Compound	Symmetry	System	Theory	Remark	Result
AsH<sub>3</sub> adsorbed on Ir(111)-(2×2)-O with 0.25 ML O in fcc hollows	-	undissociated, 0.98 molecules/nm²	r²SCAN+rVV10	-	net Bader charge on the adsorbate 0.42 e; work function change on adsorption -0.86 eV
Al substituting for Zr at the 180° domain wall on (010) in ferroelectric orthorhombic (Pca2_1) ZrO<sub>2</sub>	-	defect at (0, 0, 0) of the nonpolar prototype cell, charge state -1, one per 54 Å² of a wall that preserves the tetragonal pattern and polar-layer registry	r²SCAN on r²SCAN+rVV10 geometries	not checked against measurements; the wall slides freely from some places; uncorrected for its images' field, which can attract the wall	binding energy to the wall (positive if they attract) 0.433 eV
Pca21 Y:ZrO<sub>2</sub> (12.5% Y on the cation sublattice, 3.12% compensating V_O on the O sublattice, dopants filling adjacent (001) cation planes in sequence)	-	zero external stress, Zr<sub>28</sub>Y<sub>4</sub>O<sub>62</sub> periodic cell, one domain, index 1 for the long axis and 3 for the polar axis, pointing along P relative to fluorite	r²SCAN+rVV10	not checked against measurements; the polar phase is strongly distorted; functionals disagree widely	piezoelectric constant e33 0.82 C/m²
amorphous SiO2 with 2.1 OSiMe3 and 2.1 OH per nm²	-	Mo atom (in F5Mo; bonded to 5 F, and to C of the surface) of reacted MoF6 (split into CH3F5Mo (with CH3 from the slab, with no bond to the surface) and F (on Si)), areal coverage of 0.69 per square nanometer	HSE06 ΔSCF on r²SCAN+rVV10 geometries	its lab check passed, but had no case like this; one small patch, and a learned potential made the glass; the surface is metastable, as it has a lower form; its calibration, in a metal, may not carry over; other products may be lower; less sure, as electrons probably drifted into a level that the hole pulls down; functionals disagree widely; less sure for a transition metal in a compound	core-level Mo 3d5/2 binding energy (from the vacuum level of the adsorbate-free surface, calibrated to one measured line) 240.65 eV
hydroxylated α-Al2O3(0001), with 15.3 bridging OH per nm²	-	band of the O-H stretch of weakly hydrogen-bonded OH bonded to two Al (mixed with the O-H stretch of OH bonded to two Al; one mode per cell) at the reacting site after the step O-H* + SiH2Cl2 → O-SiH2Cl* + HCl, 1.4 nm² cell	r²SCAN+rVV10	the product may have lower forms	mean length of the stretching bonds 0.960 Å; Cartesian force constant between the bond's two atoms (along the bond) 49.1 eV/Å²; share of the named motion in the band 51 %; hydrogen-bond length from H to Cl 2.34 Å
reaction cyclo[CH(SiCl3)CHCHCHCH]* → cyclo[CH(SiCl2)CHCHCHCH]* + Cl* on Si-terminated C49-TiSi2(021) (axes a < c < b)	-	-	RPBE//rev-vdW-DF2	not checked against measurements	reaction energy (each species adsorbed separately) -0.49 eV
Ga<sub>2</sub>O<sub>3</sub> (amorphous)	-	Ga atom (bonded to 4 O at 1.86 to 1.90 Å), pristine structure from quench run 1	r²SCAN with semicore states	such values missed their lab check; a learned potential made the glass	quadrupole coupling C_Q of ⁷¹Ga 16.2 MHz
amorphous Ga-Zn mixed oxide with a molar Ga-to-Zn ratio of 1:1	-	O atom (bonded to 3 Ga and 1 Zn; to 3 Ga without the defect; 3.33 Å from the defect) at an O vacancy holding one H (charge -1; as H on metal; the missing O was bonded to 3 Ga; nearest metals Ga at 1.8 Å, Ga at 1.9 Å, Ga at 2.3 Å, Zn at 3.1 Å and Zn at 3.2 Å)	r2SCAN	such values missed their lab check; a learned potential made the glass; metals trap two of the electrons, and in HSE06 such forms are almost never as stable as charge +1	quadrupole coupling C_Q of ¹⁷O -2.48 MHz; field-gradient asymmetry η 0.73
reaction MoH2Cp2* → MoHCp2* + H* on Mo(110) precovered with 1.1 (Cp) per nm²	-	cell cross-section 1.75 nm^2	harmonic transition-state theory on optB88-vdW//rev-vdW-DF2	the same calculation in rev-vdW-DF2 missed its lab check on clean surfaces' barriers; the barrier may be far too high, as the path may not begin at the reactant's lowest pose; only an estimate, as no saddle converged; may be too fast, as any rise to the separated fragments isn't counted	log10 of the reaction probability per collision from the gas (300 °C, if the layer doesn't block it) 0.0
aqueous reaction with reactants SiF<sub>2</sub>(SiH<sub>3</sub>)<sub>2</sub> and NH<sub>3</sub> and products SiF<sub>2</sub>(NH<sub>2</sub>)(SiH<sub>3</sub>) and SiH<sub>4</sub>	-	undissociated species, c = 1 mol/L, pure H2O as implicit solvent only	r²SCAN-D4/SMD//B3LYP-D4	checked against only a few measurements	Gibbs energy of reaction at 25 °C -85.7 kJ/mol
Si(100)-(2×1), with one OH and one H on each dimer, and every OH on the same side of the row	-	band of the Si-O stretch of O bonded to Hf and Si (mixed with the Hf-O stretch of O bonded to Hf and Si; one mode per cell) at the reacting site after the step O-H* + HfCl4 → O-HfCl3* + HCl, 1.2 nm² cell	PBEsol	the product may have lower forms	harmonic wavenumber 932 cm-1
ZnTe	F-43m	S on Te's site at the coherent twin boundary on (111), a rotation twin, charge 0	r2SCAN	-	Bader charge of S (on the site nearest the fault plane) -0.96 e; distance from S to its nearest atom (on the site nearest the fault plane) 2.411 Å; Bader charge of S (far from the fault) -0.96 e; distance from S to its nearest atom (far from the fault) 2.41 Å; relaxation volume (far from the fault) -20.4 Å³